Calculated properties

crystal; case; functional; remark; result
clean Ru(0001) surface; "reaction Hf(NMe2)4 → Hf(NMe2)3* + NMe2* (Hf(NMe2)4 = tetrakis(dimethylamido)hafnium) at a full inhibitor layer of butanal (bound by butanal → C4H7O* + ½ H2; 3.8 per nm²), less one molecule per cell,, in-plane cell area 1.57 nm²"; rev-vdW-DF2//r2SCAN+rVV10; "not checked against measurements; a higher saddle may lie on the way; the inhibitors move aside, over an unknown barrier"; "transition-state energy referenced to the reactants at infinite separation -0.53 eV; activation energy from the adsorbed state 0.02 eV; shift of the transition-state energy by the inhibitor, inhibited less uninhibited surface, each at its best site 2.02 eV"
amorphous Al2O3 with 7.2 OH per nm²; reaction O-H* + SiMe2(nOct)(NMe2) → O-SiMe2(nOct)* + HNMe2 (SiMe2(nOct)(NMe2) = (dimethylamino)dimethyl(octyl)silane), 2.22 nm² cell; optB88-vdW//r2SCAN+rVV10; "r2SCAN+rVV10 missed its lab check on barriers; a lower path may exist; one patch of a glass that a learned potential made; the slab has a lower form"; transition-state energy referenced to the reactants at infinite separation -0.79 eV
single-silanol-terminated (101) surface of α-cristobalite SiO2 with a hydroxyl density of 4.9 nm⁻²; etch step (*O)3SiF + HCl(g) + H2O(g) → (*O)2SiClF + *OH + H2O(g) (HCl breaking the Si-O back bond, with H2O as the proton's relay), A_cell = 1.63 nm²; r2SCAN+rVV10; this method missed its lab check on barriers; "ΔE‡ measured from the separated reactants 0.46 eV; E_a,rev (from adsorbed products) 0.27 eV"
clean W(110) surface; "reaction HfI4 → HfI3* + I* at a full inhibitor layer of pyridine (bound by pyridine → C5H4N* + ½ H2; 4.7 per nm²), less one molecule per cell,, in-plane cell area 1.48 nm²"; optB88-vdW//r2SCAN+rVV10; "not checked against measurements; the inhibitors move aside, over an unknown barrier; the top may be a constrained point on the way into the layer"; "transition-state energy referenced to the reactants at infinite separation -0.77 eV; shift of the transition-state energy by the inhibitor, inhibited less uninhibited surface, each at its best site 3.70 eV"